With PBEsol, we obtain for Cd substituting for Cu in copper indium ditelluride (CuInTe₂) (space group Pmn2₁, No. 31) (1 of 8 replaced) (remark: doubtful) a substitutional energy of -0.05 eV.